Simulation summary

compound	space group	case	theory	remark	result
Mn2 Zn5	-	film, in (001) orientation,, ~10 Å thick ({11-23} of the parent hexagonal lattice)	GGA-PBEsol	not the ground state	a 4.630 Å; b 11.72 Å; average nearest-neighbour interatomic distance 2.548 Å; z_max − z_min of the atomic positions 9.291 Å
TiNb5	Cmmm	(100) surface, 4.6 Å film	GGA-PBEsol	-	E_vac − EF 4.51 eV
Ga1 In2 N3	Cc, no. 9	Pb incorporated on the Ga sublattice, 1 out of 6	r²SCAN	-	a 10.37 Å; b 5.990 Å; length of lattice vector c 6.562 Å; mean dopant–neighbour distance over the 4 closest atoms 2.210 Å; per-atom volume change ΔV/V0 3.159 %
Ba3 Ga4 Si2	C2/m, no. 12	neutral Si self-interstitial, 27-atom host supercell, chemical potentials taken from the elemental phases	LDA	doubtful: it includes the strain energy of another functional's geometry	defect formation energy 0.79 eV
GeSi3C	R-3m	(11-20) surface, 3.6 Å film	HISS	doubtful	mean density of states in a window of roughly ±0.2 eV centred on EF 0.346 states/eV per atom
güggenite (MgCu₂O₃)	-	C incorporated on the O sublattice (4-fold site), 1 out of 24	GGA-PBEsol	-	substitution energy 5.86 eV
C3 Ge3 Si4 Sn2	P1, no. 1	neutral vacant Si site (site 4 of 4), 24-atom host supercell, chemical potentials taken from the elemental phases	HSE	doubtful: it includes the strain energy of another functional's geometry	defect formation energy -0.08 eV
BaMgPH	P4/nmm	-	r²SCAN	-	calculated energy gap 1.89 eV